We ran MACE-MPA-0 (machine-learned potential) on Nb3W3Ge2Si (space group #189) and found that its elastic stiffness constant C44 is 94.60 GPa, its Poisson's ratio νH in the Hill approximation is 0.329, its aggregate compressional wave velocity VP is 5.481 km s⁻¹, its polycrystalline transverse sound velocity is 2.770 km s⁻¹ and its Debye temperature (elastic) is 367.3 K.

When AgCuSn4 (space group #123) is calculated with MACE-MPA-0 (machine-learned potential), the elastic stiffness constant C44 is 5.76 GPa, the Poisson's ratio νH in the Hill approximation is 0.415, the aggregate compressional wave velocity VP is 3.148 km s⁻¹, the polycrystalline transverse sound velocity is 1.201 km s⁻¹ and the Debye temperature (elastic) is 138.7 K.

We ran PET-OMat-S (machine-learned potential) on HfTiCu (space group #123) and found that its elastic stiffness constant C44 is 73.39 GPa, its Poisson's ratio νH in the Hill approximation is 0.307, its aggregate compressional wave velocity VP is 4.421 km s⁻¹, its polycrystalline transverse sound velocity is 2.331 km s⁻¹ and its Debye temperature (elastic) is 301.3 K.

We ran PET-MAD-S 1.6 (machine-learned potential) on Mg2SnGeP4 (space group #82) and found that its elastic stiffness constant C44 is 41.20 GPa, its Poisson's ratio νH in the Hill approximation is 0.297, its aggregate compressional wave velocity VP is 5.638 km s⁻¹, its polycrystalline transverse sound velocity is 3.030 km s⁻¹ and its Debye temperature (elastic) is 350.9 K.

We ran PET-OMAD-S (machine-learned potential) on CsInO2 (space group R-3m) and found that its elastic stiffness constant C44 is 30.66 GPa, its Poisson's ratio νH in the Hill approximation is 0.290, its aggregate compressional wave velocity VP is 4.629 km s⁻¹, its polycrystalline transverse sound velocity is 2.516 km s⁻¹ and its Debye temperature (elastic) is 327.3 K.

We ran BEEF-vdW on Ca4Zr3PbO12 (space group Im-3m) and found that its elastic stiffness constant C44 is 57.14 GPa, its Poisson's ratio νH in the Hill approximation is 0.281, its aggregate compressional wave velocity VP is 7.115 km s⁻¹, its polycrystalline transverse sound velocity is 3.930 km s⁻¹ and its Debye temperature (elastic) is 534.3 K.

We ran SevenNet-0 (machine-learned potential) on SrIr2O6 (space group #162) and found that its elastic stiffness constant C44 is 33.37 GPa, its Poisson's ratio νH in the Hill approximation is 0.362, its aggregate compressional wave velocity VP is 3.984 km s⁻¹, its polycrystalline transverse sound velocity is 1.852 km s⁻¹ and its Debye temperature (elastic) is 255.9 K.

When Ir2Ni2GeSi (space group #99) is calculated with MACE-MPA-0 (machine-learned potential), the elastic stiffness constant C44 is 32.57 GPa, the Poisson's ratio νH in the Hill approximation is 0.395, the aggregate compressional wave velocity VP is 4.716 km s⁻¹, the polycrystalline transverse sound velocity is 1.965 km s⁻¹ and the Debye temperature (elastic) is 282.8 K.

When Hf2MoAu (space group #225) is calculated with DFT-PBEsol, the elastic stiffness constant C44 is 77.69 GPa, the Drude plasma energy ħω_p averaged over directions is 5.036 eV, the ρ × λ (directional average) is 9.458 10⁻¹⁶ Ω m², the Poisson's ratio νH in the Hill approximation is 0.347, the aggregate compressional wave velocity VP is 4.117 km s⁻¹ and the polycrystalline transverse sound velocity is 1.994 km s⁻¹.

We ran MACE-MPA-0 (machine-learned potential) on Cu6InSn (space group P-6m2) and found that its elastic stiffness constant C44 is 38.90 GPa, its Poisson's ratio νH in the Hill approximation is 0.353, its aggregate compressional wave velocity VP is 4.138 km s⁻¹, its polycrystalline transverse sound velocity is 1.972 km s⁻¹ and its Debye temperature (elastic) is 271.2 K.

We ran MACE-MPA-0 (machine-learned potential) on Zr2Ge (space group I4/mcm) and found that its elastic stiffness constant C44 is 87.14 GPa, its Poisson's ratio νH in the Hill approximation is 0.233, its aggregate compressional wave velocity VP is 5.519 km s⁻¹, its polycrystalline transverse sound velocity is 3.255 km s⁻¹ and its Debye temperature (elastic) is 394.6 K.

When Ca2LaO3 (space group #164) is calculated with MACE-MPA-0 (machine-learned potential), the elastic stiffness constant C44 is 61.33 GPa, the Poisson's ratio νH in the Hill approximation is 0.245, the aggregate compressional wave velocity VP is 6.420 km s⁻¹, the polycrystalline transverse sound velocity is 3.731 km s⁻¹ and the Debye temperature (elastic) is 495.1 K.

When HgAs2 (space group #164) is calculated with DFT-PBEsol, the elastic stiffness constant C44 is 16.72 GPa, the Poisson's ratio νH in the Hill approximation is 0.313, the aggregate compressional wave velocity VP is 2.697 km s⁻¹, the polycrystalline transverse sound velocity is 1.407 km s⁻¹ and the Debye temperature (elastic) is 166.4 K.

When Mg3Sc4Cu (space group #123) is calculated with SevenNet-0 (machine-learned potential) (remark: doubtful: it relaxed to a cell whose proportions differ from the given one's by over 8%), the elastic stiffness constant C44 is 24.84 GPa, the Poisson's ratio νH in the Hill approximation is 0.381, the aggregate compressional wave velocity VP is 5.200 km s⁻¹, the polycrystalline transverse sound velocity is 2.279 km s⁻¹ and the Debye temperature (elastic) is 274.7 K.

We ran SevenNet-l3i5 (machine-learned potential) on CdHg6Se5Te2 (space group R3m) and found that its elastic stiffness constant C44 is 10.55 GPa, its Poisson's ratio νH in the Hill approximation is 0.358, its aggregate compressional wave velocity VP is 2.780 km s⁻¹, its polycrystalline transverse sound velocity is 1.307 km s⁻¹ and its Debye temperature (elastic) is 137.3 K.

When Hf2Ti2C3 (space group #139) is calculated with SevenNet-0 (machine-learned potential), the elastic stiffness constant C44 is 77.85 GPa, the Poisson's ratio νH in the Hill approximation is 0.274, the aggregate compressional wave velocity VP is 6.196 km s⁻¹, the polycrystalline transverse sound velocity is 3.459 km s⁻¹ and the Debye temperature (elastic) is 487.4 K.